Simulation summary

DFT (LDA) predicts that a sheet of RuInI6 in C2 (2 layers) has a vacuum work function of 5.44 eV. DFT-r2SCAN gives the (100) surface of D022 TaNi3 in I4/mmm (5.4 Å film) a vacuum work function of 4.55 eV. DFT-r2SCAN gives an orthorhombic Ti2MoGe6(001) slab in C222 (6.7 Å thick film) a vacuum work function of 4.12 eV. DFT-PBEsol predicts that a B20 PtAl(001) slab (7.3 Å thick film) has a vacuum work function of 4.61 eV. DFT-HSE06 predicts that a tetragonal TiRu2Pt2Al3(110) slab in P4mm (10.9 Å thick film) has a vacuum work function of 4.67 eV. optB86b-vdW gives a (001) film of WAl (approximately 12 Å thick, {100} in cubic notation, with platinum replacing the outermost aluminum) a vacuum work function of 5.29 eV. DFT-HSE06 gives the (001) surface of Pt3Sn4 in C2/m (5.4 Å film) a vacuum work function of 4.60 eV. DFT-r2SCAN gives a (100) film of HfRhPtIn (approximately 8 Å thick) a vacuum work function of 4.31 eV.